Simulation summary

1. amorphous In-Zn oxide (In:Zn = 1:5), Zn atom (bonded to 5 O at 1.97 to 2.23 Å), defect-free, quenched sample 4: DFT (r2SCAN) (remark: such values missed their lab check; a learned potential made the glass) ⁶⁷Zn NQCC (C_Q) -15.8 MHz, quadrupole asymmetry parameter η 0.68
2. c-boron arsenide, Cr_B, total spin moment of 2 μB in the +1 charge state and 3 μB in the 0 charge state: hybrid DFT (HSE06) (remark: may be a broken-symmetry spin state; such barriers missed their lab check, and real ones can be far lower) Marcus barrier for conduction-band electron capture by the +1 charge state 2.25 eV, non-radiative hole-capture barrier by Marcus theory, starting from charge state 0 0.01 eV
3. aluminum in Fm3̄m, #225, vacancy-assisted cobalt migration, Al-site substitutional–vacancy pair, vacancy also on the Al site: optB86b-vdW on r²SCAN geometries (remark: the same calculation in r2SCAN missed its lab check on differences between solutes) intrinsic diffusion activation energy (equilibrium vacancies) 1.87 eV, diffusion activation energy at constant vacancy concentration 1.35 eV
4. Ge–H bond oxidation in GeH₂(GeH₃)-H (germanium cluster model) by aqueous H₂SO₅, microsolvated by 3 additional waters, 1 M etchant with its components preassociated, oxidation in a single step: ωB97M-V/C-PCM//B3LYP-D4 (remark: this method missed its lab check; probably too high, as this functional overestimates saddles with a long O-O bond) transition-state Gibbs free energy relative to separated reactants, Ge-O and H-O formation, Ge-H and O-O cleavage and H transfer at 25 °C 154.4 kJ/mol
5. O_i near the interfaces of the ZrO₂/SiO₂/Si(001) stack, 0.9 Å inside amorphous SiO₂ from interface 1 between SiO₂ and the upper (001) surface of Si, coordinated by 2 Si (q = +1) or 2 Si (q = -2): hybrid DFT (HSE06) (remark: one site in one model; its rebonding leaves an atom further out short of a bond; the defect moves or rebonds away from this site; not converged with the cell's size; this method missed its lab check) effective correlation energy U for defect charge q = 0 0.70 eV
6. wurtzite ZnO in P63mc, N on O's site, neutral, 1 unpaired electron, 1e20 defects/cm³, averaged over directions: PBEsol (partly with r²SCAN force constants) + T-matrix and Boltzmann transport (remark: the same calculation in r2SCAN missed its lab check; leaves out scattering by the defect's spin or reorientation; the change in the bonds probably reaches beyond the atoms calculated; sensitive to a small gap between the defect's levels) phonon thermal conductivity kph at 300 K for a Casimir length of 20 nm 9.76 W m-1 K-1, phonon thermal conductivity kph at 300 K for a Casimir length of 100 nm 18.9 W m-1 K-1, phonon thermal conductivity kph at 300 K for a Casimir length of 1000 nm 30.9 W m-1 K-1
7. cubic strontium titanate in Pm3̄m, #221, Au_Ti: r²SCAN with HSE06 band edges (remark: a further charge may be stable) max. stable charge state q 1 e, lowest stable net charge -3 e
8. N₂H₄* + F* → NH₂NH* + HF* on Rh(111) (9.9 F/nm² precoverage), 1.01 nm² surface supercell: optB88-vdW//rev-vdW-DF2 (remark: the same calculation in rev-vdW-DF2 missed its lab check on clean surfaces' barriers) Ea relative to separately adsorbed reactants 0.64 eV